Within DFT-r2SCAN, YSAG (Y3Sc2Al3O12) is found to have a Bader partial charge averaged over Y sites of 2.27 e, a Bader partial charge averaged over Sc sites of 2.12 e, a Bader partial charge averaged over Al sites of 2.55 e and a Bader partial charge averaged over O sites of -1.56 e.

Within r²SCAN+rVV10, Tl2CaInBr5 (Cmc2_1) is found to have a Bader partial charge averaged over Tl sites of 0.69 e, a Bader partial charge averaged over Ca sites of 1.55 e, a Bader partial charge averaged over In sites of 0.71 e and a Bader partial charge averaged over Br sites of -0.73 e.

MoPt6Cu (P4/mmm) was studied in DFT-r2SCAN, where its Bader partial charge averaged over Mo sites equals 1.31 e, its Bader partial charge averaged over Pt sites equals -0.29 e and its Bader partial charge averaged over Cu sites equals 0.43 e.

Within r²SCAN+rVV10, TcOCl2 (C2/m) is found to have a Bader partial charge averaged over Tc sites of 1.82 e, a Bader partial charge averaged over O sites of -0.91 e and a Bader partial charge averaged over Cl sites of -0.45 e.

SrCa6Sn3N2 (Cmmm) was studied in DFT-r2SCAN, where its Bader partial charge averaged over Sr sites equals 1.30 e, its Bader partial charge averaged over Ca sites equals 1.35 e, its Bader partial charge averaged over Sn sites equals -1.78 e and its Bader partial charge averaged over N sites equals -2.05 e.

HfPdAgIn (F-43m) was studied in DFT-r2SCAN, where its Bader partial charge averaged over Hf sites equals 1.65 e, its Bader partial charge averaged over Pd sites equals -1.16 e, its Bader partial charge averaged over Ag sites equals -0.69 e and its Bader partial charge averaged over In sites equals 0.20 e.

Within DFT-r2SCAN, La3Al5 (Cmcm) is found to have a Bader partial charge averaged over La sites of 1.25 e and a Bader partial charge averaged over Al sites of -0.75 e.

Within r²SCAN+rVV10, 3R-MoTe2 (R3m) is found to have a Bader partial charge averaged over Mo sites of 0.68 e and a Bader partial charge averaged over Te sites of -0.34 e.

Within DFT-r2SCAN, Sc2Zr4Ge3C3 (C2/c) is found to have a Bader partial charge averaged over Sc sites of 1.62 e, a Bader partial charge averaged over Zr sites of 1.72 e, a Bader partial charge averaged over Ge sites of -1.18 e and a Bader partial charge averaged over C sites of -2.19 e.

SiS2 (C2) was studied in r²SCAN+rVV10, where its Bader partial charge averaged over Si sites equals 2.67 e and its Bader partial charge averaged over S sites equals -1.33 e.

BaIrAs2 (Cmcm) was studied in DFT-r2SCAN, where its Bader partial charge averaged over Ba sites equals 1.30 e, its Bader partial charge averaged over Ir sites equals -0.58 e and its Bader partial charge averaged over As sites equals -0.36 e.

Th5Pb4 (P6_3/mcm) was studied in DFT-r2SCAN, where its Bader partial charge averaged over Th sites equals 1.14 e and its Bader partial charge averaged over Pb sites equals -1.42 e.

Within DFT-r2SCAN, BaPtAl4Ge2 (R-3m) is found to have a Bader partial charge averaged over Ba sites of 1.22 e, a Bader partial charge averaged over Pt sites of -4.06 e, a Bader partial charge averaged over Al sites of 1.84 e and a Bader partial charge averaged over Ge sites of -2.25 e.

KGaCl4 (Pnna) was studied in r²SCAN+rVV10, where its Bader partial charge averaged over K sites equals 0.87 e, its Bader partial charge averaged over Ga sites equals 1.66 e and its Bader partial charge averaged over Cl sites equals -0.63 e.

Within DFT-r2SCAN, Sc5ZrP6 (C2/m) is found to have a Bader partial charge averaged over Sc sites of 1.70 e, a Bader partial charge averaged over Zr sites of 1.88 e and a Bader partial charge averaged over P sites of -1.73 e.

CuZnP2O7 (P2_1/c) was studied in r²SCAN+U, where its Bader partial charge averaged over Cu sites equals 1.35 e, its Bader partial charge averaged over Zn sites equals 1.48 e, its Bader partial charge averaged over P sites equals 3.89 e and its Bader partial charge averaged over O sites equals -1.52 e.